β-Si3N4(0001) with 6.0 NH2 and 6.0 NH per nm², band of the C-H stretch of CH bonded to two C (5 modes per cell) at the reacting site after the step N-H* + SiPh(OMe)3 → N-SiPh(OMe)2* + MeOH, 1.5 nm² cell; r2SCAN+rVV10 (remark: such values missed their lab check in r2SCAN+rVV10; the product may have lower forms); harmonic freq. (intensity-weighted avg.): 3160 cm⁻¹; Morse-estimated fundamental ν01: 3034 cm⁻¹; ω_harm (D in place of H): 2340 cm⁻¹
bare Co(0001), band of the bend of CH bonded to two C (the 2nd highest in wavenumber of 3 such; one mode per cell) at the reacting site after the step aniline → NHPh* + H* (aniline dissociates at a bond to H), 0.8 nm² cell; rev-vdW-DF2 (remark: such values missed their lab check in r2SCAN+rVV10; the product may have lower forms); harmonic vibrational wavenumber ν̃: 847 cm⁻¹
zinc-blende ZnS(110) with 1 ML of H₂S (one per surface Zn), one-third dissociated into SH and H, band of the S-H stretch of weakly hydrogen-bonded SH2 bonded to Zn (the lower in wavenumber of 2 such; one mode per cell) at the reacting site after the step S-H* + MoO2Cl2 → S-MoO2Cl* + HCl, 1.2 nm² cell; r2SCAN+rVV10 (remark: the product may have lower forms); harmonic vibrational wavenumber ν̃: 2397 cm⁻¹; ω_harm (D in place of H): 1723 cm⁻¹
OH-terminated α-Al₂O₃(0001) with 15.3 bridging OH nm⁻², band of the antisymmetric deformation of CH3 bonded to Si (6 modes per cell) at the reacting site before the step O-SiMe3* + ZnEt2 → O-ZnEt* + SiMe3Et (earlier: SiMe3(NMe2) binds at O-H and loses NMe2 as HNMe2), 1.4 nm² cell; DFT (PBEsol) (remark: such values missed their lab check in r2SCAN+rVV10); harmonic freq. (intensity-weighted avg.): 1419 cm⁻¹
hydroxylated α-cristobalite SiO₂(101) (single silanols, 4.9 OH/nm²), band of the symmetric O-H stretch of hydrogen-bonded OH2 bonded to La (one mode per cell) at the reacting site before the step La-O-H* + HfCl4 → La-O-HfCl3* + HCl (earlier: LaCp3 binds at O-H and loses Cp as CpH, then H2O replaces the grafted group's Cp with OH, releasing CpH (twice)), 1.6 nm² cell; r2SCAN+rVV10 (remark: such values missed their lab check in r2SCAN+rVV10; other bonds also changed, which the equation doesn't show); harmonic vibrational wavenumber ν̃: 3598 cm⁻¹; ω_harm (D in place of H): 2597 cm⁻¹
Al(111) (clean), band of the Si-Al stretch of Al bonded to two Al, C, N and Si (one mode per cell) at the reacting site after the step SiMe3* → SiMe2* + Me* (earlier: SiMe3(NMe2) dissociates at its bond to NMe2), 1.1 nm² cell; DFT (PBEsol) (remark: such values missed their lab check in r2SCAN+rVV10; the product may have lower forms); harmonic vibrational wavenumber ν̃: 361 cm⁻¹
Si₀.₅Ge₀.₅(100) in which the dimer Si carries OH and the dimer Ge carries H, alternating sides along the row, band of the Ge-H stretch of GeH bonded to Ge and two Si (one mode per cell) at the reacting site before the step O-H* + MoO2Cl2 → O-MoO2Cl* + HCl, 1.2 nm² cell; DFT (PBEsol) (remark: one random arrangement of the alloy); harmonic vibrational wavenumber ν̃: 1978 cm⁻¹
Ir(111) (clean), gain peak (mostly the C-O stretch of CO bonded to Co and Ir) in the infrared difference spectrum (after less before, reacting groups only, field normal to the surface, 20 cm-1 line width) of the step CoCp(CO)2 → Co(C5H5)(CO)* + CO*, 1.0 nm² cell; r2SCAN+rVV10 (remark: such values missed their lab check in r2SCAN+rVV10; the product may have lower forms); harmonic vibrational wavenumber ν̃: 1837 cm⁻¹
Rh(111) (clean), band of the umbrella of CH3 bonded to two Rh (one mode per cell) at the reacting site before the step Me* + H* → CH4 (earlier: CH4 dissociates at a bond to H), 1.0 nm² cell; rev-vdW-DF2 (remark: such values missed their lab check in r2SCAN+rVV10); harmonic vibrational wavenumber ν̃: 1246 cm⁻¹
alpha-quartz GeO2 (P3121), B on Ge's site, charge -1, C2 symmetry, local vibrational mode: the 3rd highest of 4, in a phonon gap; RPBE at r2SCAN's lattice (remark: its lab check passed, but had no case like this); ω_harm: 745 cm⁻¹
clean (-111) facet of m-HfO₂, band of the Si-Cl stretch of Cl bonded to Hf and Si (mixed with the symmetric Si-Cl stretch of Cl bonded to Si; skeletal bend at Si bonded to three Cl and O; one mode per cell) at the reacting site after the step SiCl4 → SiCl3* + Cl*, 1.3 nm² cell; rev-vdW-DF2 (remark: such values missed their lab check in r2SCAN+rVV10; the product may have lower forms); harmonic vibrational wavenumber ν̃: 466 cm⁻¹
4H-carborundum (P6₃mc, no. 186), Be(Si)-Oᵢ pair, 4H polytype, charge 0, Cs symmetry, local vibrational mode: the highest of 2, shared by the defect's Be and O; RPBE at r2SCAN's lattice; harmonic frequency calculated in the 96-atom host supercell with one k-point: 1077 cm⁻¹
fluorite calcium difluoride, Na(Ca)-Fᵢ pair, charge 0, Cs symmetry, local vibrational mode: the highest of 3, an asymmetric F-F-F stretch; PBEsol at r2SCAN's lattice (remark: the structure may be metastable in r2SCAN; the structure changed as it relaxed); harmonic frequency calculated in the 72-atom host supercell with one k-point: 604 cm⁻¹
Ru(0001) with 0.25 ML of O in hcp hollows, (2×2), band of the rock of CH3 bonded to three Ru (the higher in wavenumber of 2 such; one mode per cell) at the reacting site after the step AlMe3 → AlMe2* + Me*, 1.0 nm² cell; DFT (PBEsol) (remark: such values missed their lab check in r2SCAN+rVV10; the product may have lower forms); harmonic vibrational wavenumber ν̃: 676 cm⁻¹
silicon (001) (clean, 2x1 reconstruction), band of the antisymmetric Ge-H stretch of GeH2 bonded to two Ge (mixed with the antisymmetric Ge-H stretch of GeH2 bonded to Ge; one mode per cell) at the reacting site after the step Ge2H6(g) → Ge2H5* + H* (at the two atoms of one dimer (bare Si and bare Ge)), 2.4 nm² cell; r2SCAN+rVV10 (remark: the product may have lower forms); harmonic vibrational wavenumber ν̃: 2142 cm⁻¹; Morse-estimated fundamental ν01: 2063 cm⁻¹; ω_harm (D in place of H): 1527 cm⁻¹
Ag(111) (clean), band of the rock of CH3 bonded to Si (mixed with the antisymmetric Si-C stretch of CH3 bonded to Si; the 2nd highest in wavenumber of 3 such; 2 modes per cell) at the reacting site after the step SiMe3(NMe2) → SiMe3* + NMe2*, 1.2 nm² cell; DFT (PBEsol) (remark: such values missed their lab check in r2SCAN+rVV10; the product may have lower forms); harmonic freq. (intensity-weighted avg.): 699 cm⁻¹
pristine Ge(100) in the p(2×2) asymmetric-dimer structure, band of the antisymmetric deformation of CH3 bonded to C (mixed with the antisymmetric deformation of CH3 bonded to N; scissor of CH2 bonded to C and N; 9 modes per cell) at the reacting site after the step Hf(NEtMe)4 → Hf(NEtMe)3* + NEtMe*, 1.3 nm² cell; rev-vdW-DF2 (remark: the product may have lower forms); harmonic freq. (intensity-weighted avg.): 1424 cm⁻¹
amorphous InGaZnO4 with 6.9 OH per nm², loss peak (mostly the umbrella of CH3 bonded to Sn) in the infrared difference spectrum (after less before, reacting groups only, field normal to the surface, 20 cm-1 line width) of the step O-SnMe3* + H2O → O-SnMe2(OH)* + CH4 (earlier: SnMe4 binds at O-H and loses Me as CH4), 1.2 nm² cell; r2SCAN+rVV10 (remark: such values missed their lab check in r2SCAN+rVV10; one small patch, and a learned potential made the glass; the product may have lower forms); harmonic vibrational wavenumber ν̃: 1207 cm⁻¹
TiN(100) (bare), band of the Mo-Cl stretch of Cl bonded to Mo and Ti (mixed with the motion of the slab's own bonds; 2 modes per cell) at the reacting site after the step MoO2Cl2 → MoO2Cl* + Cl*, 1.2 nm² cell; r2SCAN+rVV10 (remark: such values missed their lab check in r2SCAN+rVV10; the product may have lower forms; less sure, as it couples to atoms that were held); harmonic freq. (intensity-weighted avg.): 350 cm⁻¹
zinc telluride (ZnTe), v(Te)-Hᵢ pair, charge +1, C2v symmetry, local vibrational mode: the highest of 4 found about its light atoms, an asymmetric Zn-H-Zn stretch; PBEsol at r2SCAN's lattice (remark: rough, as the stretch pulls hard on its neighbours); harmonic frequency calculated in the 64-atom host supercell with one k-point: 1076 cm⁻¹
gallium monoarsenide (GaAs), C(As)-S(As) pair, charge 0, Cs symmetry, local vibrational mode: the 2nd highest of 3; PBEsol at r2SCAN's lattice; harmonic frequency calculated in the 64-atom host supercell with one k-point: 567 cm⁻¹